Calculated properties

1. MnCrV₄ (#123): PET-OMat-S (machine-learned potential) Voigt–Reuss–Hill shear modulus 59.02 GPa, Young's modulus (Voigt–Reuss–Hill average) 161.5 GPa, c11 350.2 GPa, c12 134.3 GPa, c13 135.2 GPa, c33 331.2 GPa